Simulation summary

| formula | space group | system | method | remark | result |
|---|---|---|---|---|---|
| AlN(10-10) surface with each top-layer Al capped by one NH2 and each top-layer N by one H | - | band of the bend of NH bonded to three Al (the lower in wavenumber of 2 such; 2 modes per cell) at the reacting site before the step N-H* + HfCl4 → N-HfCl3* + HCl, A_cell = 0.9 nm² | rev-vdW-DF2 | not checked against measurements | per-cell infrared absorption intensity for light polarized normal to the surface 0.8 km/mol |
| gaseous AlMeCl2 | - | name: dichloro(methyl)aluminium | binary-encounter-Bethe (BEB) theory on Hartree-Fock orbitals with an ωB97M-V threshold | not checked against measurements | total ionization cross section at an incident electron energy of 100 eV 11.1 Å²; total ionization cross section at an incident electron energy of 200 eV 8.55 Å²; total ionization cross section at an incident electron energy of 500 eV 4.88 Å²; total ionization cross section at an incident electron energy of 1000 eV 2.92 Å² |
| monoclinic P21/c ZrO2 with 18.8% cation-site Fe doping and 4.69% of O sites vacant for charge compensation | - | stress-free, Zr26Fe6O61 SQS supercell, one configuration | DFT (r2SCAN) | not checked against measurements; an electronic state is unsure | mean optical dielectric constant 5.03 |
| bare Mo(110) | - | O atom (bonded to C and Hf, and to Mo of the surface; one of 3 alike) of intact adsorbed Hf(OMe)4, coverage 0.89 per nm² | RPBE ΔSCF on r²SCAN+rVV10 geometries | not checked against measurements | core-level O 1s binding-energy shift (relative to O bonded to C and Hf in gaseous Hf(OMe)4, after adding the adsorbate-free surface's work function) -0.77 eV |
| interstitial H in amorphous Ga-Zn oxide (Ga:Zn = 1:1) | - | mean over samples, Fermi level at the conduction band minimum, against ½H2 | DFT (r2SCAN) | a learned potential made the glass; the activation energy is too high, to judge by measurements | ΔEf(min) + ΔEm(long-range) for charge state +1 0.59 eV |
| hexagonal GaN | #186 | inversion domain boundary of the type IDB* on (10-10), compressed by 3% perpendicular to the plane, with the work term for that constant stress included, periodic images 30 Å apart | TASK on r²SCAN geometries | not checked against measurements; a shift away from the gap comes only from the repetition | calculated BGN -0.026 eV; valence band maximum relative to that of the perfect crystal -0.006 eV; CBM shift relative to the perfect crystal 0.020 eV |
| β-Ga2O3 | #12 | platinum replacing gallium, Ga_oct site, charge state +1, n_def = 1 × 10²⁰ cm⁻³, scattering by free carriers not included, isotropic average | PBEsol (partly with r²SCAN force constants) + T-matrix and Boltzmann transport | the same calculation in r2SCAN missed its lab check on dopants that give free carriers; the defect's scattering is probably a little low; probably a little high, from the phonon mesh | loss of lattice thermal conductivity (LTC) at room temperature 11 %; extra thermal resistivity at room temperature 7.1 m K/kW |
| reaction Ti(N(CH3)2)3Cp(g) + 2 SiHCl3(g) + 3 H2(g) → TiSi2(s) + 3 CH3NCH2(g) + 5/2 C2H4(g) + 6 HCl(g) | - | - | CCSD(T) with measured sublimation enthalpies and rev-vdW-DF2's formation energy of the solid | - | enthalpy of reaction at 298 K 8.02 eV |
| amorphous SiO2 on amorphous InGaZnO4 | - | O atom (bonded to 1 Si at 1.60 Å and 1 In at 2.01 Å with an angle of 136°; 1.5 Å from the defect's centre; 1.1 Å into the amorphous SiO2 from the interface) at interstitial H (charge +1; at the interface) in a stack | HSE06 ΔSCF | atoms' shifts narrowly missed their lab check; one small model of the interface; includes a wider rearrangement of the stack; includes this model's interface dipole | ΔEB(O 1s) referenced to the average line position inside the a-InGaZnO4 layer without the defect 1.03 eV |
| gas-phase ion-pair dissociation e⁻ + NH2I → NH2⁺ + I⁻ + e⁻ | - | - | ωB97M-V//ωB97X-D3(BJ) | not checked against measurements | thermochemical threshold at 0 K 9.94 eV |
| lone iridium adatom on Ir(110) | - | - | transition-state theory on r²SCAN+rVV10 with PBEsol's prefactor | this method missed its lab check on barriers; the program warned about an electronic state; the slab's magnetism may be an artefact; the prefactor is assumed, and may be tenfold off | surface exchange rate per path for the adatom at 25 °C 4.4e-05 s⁻¹; surface exchange rate per path for the adatom at 100 °C 0.085 s⁻¹; surface exchange rate per path for the adatom at 250 °C 480 s⁻¹; surface exchange rate per path for the adatom at 400 °C 57000 s⁻¹ |
| beta-SiC | - | vacancy–nitrogen complex (V_C–N_C), ground-state configuration in each charge state | hybrid DFT (HSE06) | not checked against measurements | defect relaxation volume for q = 0 -2.9 Å3; lowest (most negative or least positive) strain derivative of the formation energy among defect orientations, (001) biaxial tension, q = 0 31 meV/%; biaxial strain coefficient of the defect formation energy ((001) plane, tensile positive), highest value over all orientations, charge state 0 67 meV/%; dE_f/dε for uniaxial stress ∥ [110] (ε > 0 in tension, q = 0, min. over orientations) -102 meV/%; dE_f/dε for uniaxial stress ∥ [110] (ε > 0 in tension, q = 0, max. over orientations) 173 meV/% |
| SiHCl2 adsorbed on Ni/Si-terminated NiSi(111) | - | - | RPBE//rev-vdW-DF2 | the same calculation in rev-vdW-DF2 missed its lab check | formation energy relative to HCl(g), SiH4(g) and H2(g) -1.89 eV |
| gas-phase dissociation Ti(OMe)2⁻ → Ti(OMe) + OCH3⁻ | - | - | ωB97M-V//ωB97X-D3(BJ) | not checked against measurements; a ground state's spin is unsure | dissociation energy D_0 4.00 eV |
| neutral O atom interacting with a neutral Se atom in vacuum | - | lowest-energy state found, ratio of the interatomic potential to the unscreened nuclear repulsion | scalar-relativistic r²SCAN | not checked against measurements | screening function at an interatomic distance of 1 Å 0.00871; screening function at an interatomic distance of 1.1 Å 0.00457; screening function at an interatomic distance of 1.2 Å 0.00184; screening function at an interatomic distance of 1.3 Å 8.07e-05; screening function at an interatomic distance of 1.4 Å -0.00101; screening function at an interatomic distance of 1.5 Å -0.00164 |
| gas-phase dissociative ionization e⁻ + SiH3Ph → SiH2Ph + H⁺ + 2 e⁻ | - | - | CCSD(T)//ωB97X-D3(BJ) | not checked against measurements | thermochemical threshold at 0 K 17.44 eV |
| a (110) superlattice of rock-salt SrO and BaO | - | 2 and 1 cation planes in turn, stress-free, space group Immm, pseudocubic axes a ≤ b, single domain at 0 K and fixed strain | r²SCAN+rVV10 with PBEsol's Born charges and ε∞ | not checked against measurements | isotropic average of the static dielectric tensor 27.9; zero-frequency relative permittivity along the layer normal 23.8; static relative permittivity along the a axis 28.0; static εr along b 28.0; εc(0) 27.7 |
| monoclinic InGaZnO4 | #10 | vacancy–lithium complex (V_O–Li_Zn), ordered-cation model, O site with local environment In×3, Zn×1, mean 2.12 Å, N↑ − N↓ equivalent to 1 μB at q = 0 and 0 μB at q = -1 | DD-r²SCAN | one charge is never the lowest (negative U) | transition level ε(0/-1) measured from the VBM 3.51 eV; transition level ε(0/-1) measured down from the CBM 0.57 eV |
| an isolated pair of neutral Sc and Co atoms | - | lowest electronic state found, the interaction energy over the bare nuclei's repulsion | scalar-relativistic r²SCAN | not checked against measurements; r2SCAN's free Co atom has a configuration that isn't the lowest in CCSD(T) | screening function at an interatomic distance of 0.8 Å 0.0155; screening function at an interatomic distance of 0.9 Å 0.0100; screening function at an interatomic distance of 1 Å 0.00642; screening function at an interatomic distance of 1.1 Å 0.00390; screening function at an interatomic distance of 1.2 Å 0.00214; screening function at an interatomic distance of 1.3 Å 0.000969 |
| amorphous In-Ga-Zn-O (In:Ga:Zn = 4:2:3) | - | O atom (neighbours Zn at 2.02 Å (which has 4 O), Zn at 2.07 Å (4 O), In at 2.16 Å (4 O), In at 2.19 Å (5 O); 2.82 Å from the defect) at an O vacancy (charge +1; the missing O was bonded to 2 In and 2 Zn; nearest metals In at 2.0 Å, Zn at 2.2 Å, Zn at 2.6 Å, In at 3.2 Å and In at 3.5 Å) | LAK on r²SCAN geometries | not checked against measurements; a learned potential made the glass; it may ionize in a larger cell; this form is never the stable one in HSE06 | ¹⁷O isotropic hyperfine coupling constant -105 MHz; ¹⁷O HFC tensor principal value of least magnitude -94.0 MHz; principal ¹⁷O HFCC (middle in magnitude) -94.0 MHz; principal ¹⁷O hyperfine coupling constant of largest magnitude -128 MHz |
| gas-phase reaction Te(NEt2)2 + H2O → Te(NEt2)(OH) + HNEt2 | - | - | ωB97M-V//PBE0-D3(BJ) | not checked against measurements | reaction enthalpy at 298 K -1.2 kJ/mol; reaction Gibbs energy, ΔrG, at T = 298 K and p = 1 bar -13 kJ/mol; reaction Gibbs energy, ΔrG, at T = 500 K and p = 1 bar -22 kJ/mol; reaction Gibbs energy, ΔrG, at T = 700 K and p = 1 bar -31 kJ/mol |
| the reaction NH3* → NH2* + H* on Ru(0001) precovered with 1.3 chd per nm² | - | 1.59 nm² cell, chd: 1,3-cyclohexadiene | harmonic transition-state theory on RPBE//rev-vdW-DF2 | the search may have missed a lower arrangement of the layer; any barrier to entering the layer is left out | log10 of the reactive sticking coefficient at 300 °C, neglecting site blocking by the layer -9.1 |
| amorphous Si3N4 with 4.3 NH2 and 4.3 NH per nm² | - | reaction N-H* + SiMe2(nOct)(NMe2) → N-SiMe2(nOct)* + HNMe2 (SiMe2(nOct)(NMe2) = (dimethylamino)dimethyl(octyl)silane), 2.33 nm² cell | r²SCAN+rVV10 | not checked against measurements; its edge-sharing tetrahedra may be unusually reactive; one patch of a glass that a learned potential made; the slab has a lower form | reaction energy with the products still adsorbed, referenced to the separated reactants -1.38 eV; E(separated products) − E(separated reactants) -0.83 eV; energy cost of desorbing the volatile by-product 0.55 eV |
| missing O atom with N added, near the boundary of amorphous HfO2 on amorphous In2O3 | - | 1.3 angstroms inside the In2O3 (amorphous) from interface 1 | DFT (r2SCAN) | one site in one model; a nearby site is lower; a lower state of another sort isn't counted; a lower structure may be missing; includes a wider rearrangement of the stack; not checked against measurements | detachment energy of nitrogen as a free atom, with the charge state staying at +2 2.09 eV |